DFT results

compound & functional & remark & result \\
\hline
KTa0.5Sb0.5O3/KTaO3 interface grown on AgNbO3(001) & a dielectric-dependent hybrid with spin–orbit coupling & this method failed a lab check: barrier for electrons & band offset CBM(KTaO3) − CBM(KTa0.5Sb0.5O3) -1.165 eV \\
Fm-3m CeO2(110) on P21/m Bi2In4S9(001) & r2SCAN+rVV10 & - & work of interfacial separation 1.16 J m-2; shortest interfacial contact distance 2.25 Å; interfacial dipole shift -1.80 eV \\
P6/mmm YCo5(10-10) on an I-42m Ag2BaGeS4(110) substrate & r2SCAN+rVV10 with HSE06 band edges & this method failed a lab check: a barrier's change between two metals on one substrate & Schottky barrier to the conduction band 0.20 eV; Schottky barrier to the valence band 1.43 eV \\
monolayer arsenene on 1T-TaS2 & r2SCAN+rVV10 & - & Wad (unrelaxed) 0.266 J m-2; interlayer spacing at the contact 3.322 Å; work function Φ of the contact 5.207 eV; E_vac(with sheet) − E_vac(without sheet) -0.316 eV \\
P4/mmm TiAl(001) on Ia-3 Sc2O3(110) & r2SCAN+rVV10 & - & shortest interfacial contact distance 1.98 Å; interfacial dipole shift 2.63 eV \\
film of P63/mmc AuSn(10-10) on P-3m1 MgBe2N2(10-11) & r2SCAN+rVV10 & this method failed a lab check: work of separation & work of interfacial separation 0.53 J m-2 \\
GaGeTe on GeSe & HSE06 with r2SCAN's spin-orbit shift & - & calculated band gap Eg of GeSe 1.819 eV; calculated band gap Eg of GaGeTe 1.585 eV \\
interface between a-B0.6Sc0.4O1.5 and 4H-SiC & r2SCAN with hybrid band edges & a learned potential made the glass; this method failed a lab check: barrier for electrons & band offset CBM(B0.6Sc0.4O1.5) − CBM(4H-SiC) 1.767 eV \\
film of P63/mmc Ru(10-11) on Cm ScAl3N4(010) [wurtzite (11-20)] & r2SCAN+rVV10 & this method failed a lab check: work of separation & work of interfacial separation 2.60 J m-2 \\
film of P42/mnm GeO2(110) on Fdd2 Sr3As4(110) & r2SCAN+rVV10 & - & work of interfacial separation 1.15 J m-2; shortest interfacial contact distance 2.43 Å; interfacial dipole shift 1.85 eV \\
W(110) on CoSi(001) (FeSi structure) & r2SCAN+rVV10 & - & work of separation (WoS) 4.84 J m-2; Wad (capped at 2γ_metal) 4.84 J m-2; Young contact angle θY 76 °; metal–substrate distance 2.01 Å \\
In0.0625Al0.125Ga0.8125N/In0.0625Al0.3125Ga0.625N interface grown on GaN(0001) & HSE06 with spin–orbit coupling & - & band offset CBM(In0.0625Al0.3125Ga0.625N) − CBM(In0.0625Al0.125Ga0.8125N) 0.216 eV; calculated band gap Eg of In0.0625Al0.125Ga0.8125N 3.163 eV; calculated band gap Eg of In0.0625Al0.3125Ga0.625N 3.471 eV \\
film of P6/mmm LaCu2(10-10) on Imma Zn2SnO4(010) [spinel (110)] & r2SCAN+rVV10 & - & shortest interfacial contact distance 2.22 Å; interfacial dipole shift -1.31 eV \\
interface between a-BaCaO2 and GaN & dielectric-dependent PBE0 & a learned potential made the glass & calculated Eg of the dielectric 4.057 eV \\
monolayer MoSSe (S side down) on Y(0001) & r2SCAN+rVV10 & - & Wad (unrelaxed) 2.193 J m-2; interlayer spacing at the contact 2.207 Å; work function Φ of the contact 3.331 eV; E_vac(with sheet) − E_vac(without sheet) 0.867 eV \\
I-42d ZnGeP2(110) on P-4m2 Ga2AsP(100) [zincblende (110)] & r2SCAN+rVV10 with dielectric-dependent hybrid r2SCAN band edges & not checked against measurements & band offset VBM(ZnGeP2) − VBM(Ga2AsP) -0.15 eV; band offset CBM(ZnGeP2) − CBM(Ga2AsP) -0.12 eV \\